Simulation summary

We ran transition-state theory on r2SCAN+rVV10 on tetrakis(ethylmethylamido)hafnium adsorbed on a full inhibitor layer of trimethoxy(propyl)silane (bound by Si(nPr)(OMe)3 + H* → SiC5H13O2* + CH4O; 2.8 per nm²), less one molecule per cell, on a-SiO₂ with a surface OH coverage of 4.1 per nm² (1.45 nm² surface unit cell, gas-phase pressure of 10 Pa) (remark: not checked against measurements; crowded by its periodic images; one patch of a glass that a learned potential made; the slab has a lower form; with estimated vibrations) and found that its log10(equilibrium coverage) of the molecularly adsorbed species at 250 °C, as a fraction of sites and with reactions neglected is -5.9.
We ran transition-state theory on rev-vdW-DF2//r2SCAN+rVV10 on Mo(CO)6 adsorbed on a full inhibitor layer of benzenethiol (bound by PhSH → C6H5* + S* + ½ H2; 2.0 per nm²) on clean (110) facet of Mo (1.54 nm² surface unit cell, gas-phase pressure of 10 Pa) (remark: not checked against measurements; with estimated vibrations) and found that its log10(equilibrium coverage) of the molecularly adsorbed species at 250 °C, as a fraction of sites and with reactions neglected is -9.4.
When methoxo(methyl)bis(methylcyclopentadienyl)hafnium adsorbed on a full inhibitor layer of acetic acid (bound by AcOH + OH* → C2H3O2* + H2O; 6.7 per nm²), less one molecule per cell, on a-HfO₂ with a surface OH coverage of 6.7 per nm² (1.19 nm² surface unit cell, gas-phase pressure of 10 Pa) is calculated with transition-state theory on optB88-vdW//r2SCAN+rVV10 (remark: not checked against measurements; one patch of a glass that a learned potential made; with estimated vibrations), the log10(equilibrium coverage) of the molecularly adsorbed species at 250 °C, as a fraction of sites and with reactions neglected is -5.8.
We ran transition-state theory on r2SCAN+rVV10 on tetrakis(ethylmethylamido)hafnium adsorbed on clean amorphous Al₂O₃ (1.11 nm² surface unit cell, gas-phase pressure of 10 Pa) (remark: crowded by its periodic images; includes a rearrangement of the surface; one patch of a glass that a learned potential made) and found that its log10(equilibrium coverage) of the molecularly adsorbed species at 250 °C, as a fraction of sites and with reactions neglected is 0.0.
We ran transition-state theory on rev-vdW-DF2//r2SCAN+rVV10 on MoF6 adsorbed on clean (111) facet of Cu (0.88 nm² surface unit cell, gas-phase pressure of 10 Pa) (remark: this method missed its lab check on desorption) and found that its log10(equilibrium coverage) of the molecularly adsorbed species at 250 °C, as a fraction of sites and with reactions neglected is -4.2.
We ran transition-state theory on HSE06-D3(BJ)//r2SCAN+rVV10 on Mo(CO)6 adsorbed on m-ZrO₂(1̄11) hydroxylated with 4.5 bridging OH nm⁻² (1.33 nm² surface unit cell, gas-phase pressure of 10 Pa) (remark: not checked against measurements) and found that its log10(equilibrium coverage) of the molecularly adsorbed species at 250 °C, as a fraction of sites and with reactions neglected is -6.0.
When bis(ethylbenzene)molybdenum adsorbed on a full inhibitor layer of acetylacetone (enol) (bound by Hacac → C5H7O2* + ½ H2; 2.7 per nm²), less one molecule per cell, on bare W(110) (1.48 nm² cell, gas at 10 Pa) is calculated with transition-state theory on optB88-vdW//r2SCAN+rVV10 (remark: not checked against measurements; with estimated vibrations), the log10(equilibrium coverage) of the molecularly adsorbed species at 250 °C, as a fraction of sites and with reactions neglected is -5.3.
When acetylacetone (enol) adsorbed on amorphous MoO₃ with an OH density of 4.1 nm⁻², as a model of native Mo oxide (1.46 nm² surface unit cell, gas-phase pressure of 10 Pa) is calculated with transition-state theory on HSE06-D3(BJ)//r2SCAN+rVV10 (remark: not checked against measurements; a structure isn't fully relaxed; one patch of a glass that a learned potential made), the log10(equilibrium coverage) of the molecularly adsorbed species at 250 °C, as a fraction of sites and with reactions neglected is -9.0.
When dimethylbis(methylcyclopentadienyl)hafnium adsorbed on a-Ta₂O₅ with a surface OH coverage of 4.7 per nm² (1.27 nm² surface unit cell, gas-phase pressure of 10 Pa) is calculated with transition-state theory on rev-vdW-DF2//r2SCAN+rVV10 (remark: not checked against measurements; one patch of a glass that a learned potential made; the slab has a lower form), the log10(equilibrium coverage) of the molecularly adsorbed species at 250 °C, as a fraction of sites and with reactions neglected is -3.9.
We ran transition-state theory on optB88-vdW//r2SCAN+rVV10 on bis(ethylcyclopentadienyl)ruthenium adsorbed on a full inhibitor layer of pyridine (bound by pyridine → C5H4N* + ½ H2; 4.5 per nm²) on bare TiN(100) (1.78 nm² cell, gas at 10 Pa) (remark: not checked against measurements; with estimated vibrations) and found that its log10(equilibrium coverage) of the molecularly adsorbed species at 250 °C, as a fraction of sites and with reactions neglected is -7.0.
When H2 adsorbed on Cu2O(100) with 5.6 bridging OH per nm² (a model of copper's native oxide), carrying the product of O-H* + RuO4 → O-RuO3(OH)* (1.43 nm² surface unit cell, gas-phase pressure of 10 Pa) is calculated with transition-state theory on r2SCAN+rVV10 (remark: not checked against measurements; the precursor's own reaction is doubtful), the log10(equilibrium coverage) of the molecularly adsorbed species at 250 °C, as a fraction of sites and with reactions neglected is -7.7.
We ran transition-state theory on optB88-vdW//r2SCAN+rVV10 on (dimethylamino)trimethylsilane adsorbed on Ge(100)-(2×1) with two H per dimer, one on each dimer atom (1.28 nm² surface unit cell, gas-phase pressure of 10 Pa) (remark: not checked against measurements) and found that its log10(equilibrium coverage) of the molecularly adsorbed species at 250 °C, as a fraction of sites and with reactions neglected is -7.7.